Calculated properties

Ga₂AlB₂As₅ (Cm) by B3PW91 -> calculated band-gap energy 1.64 eV
Cd₂HgS₂Te (Cm) by B3LYP -> calculated band-gap energy 1.16 eV
ZrCo7 (P-6m2) by BLYP -> calculated band-gap energy 0.00 eV
Ca₂ZnGe (Fm-3m) by AM05 -> calculated band-gap energy 0.00 eV